{"compound": "wurtzite GaN", "system": "H in an interstitial position neighboring a Li dopant on a Ga site, charge +1, spin 1, about Cs symmetry, nucleus: Ga with 4 N at 1.93 to 1.95 Å, 1.95 Å from the atom with the most spin, mean of 2 alike, the lower in isotropic coupling's size of 2 such", "method": "DD-PBE0 on HSE06 geometries", "e²qQ/h for ⁶⁹Ga [MHz]": 13.0, "net spin within the atom's Voronoi cell [electrons]": -0.007}